First-principles data

DFT-LDA run on Pt2CuAg5 (No. 139) finished: density of electronic states g(E) within roughly 0.4 eV on either side of the Fermi level = 0.360 states/eV per atom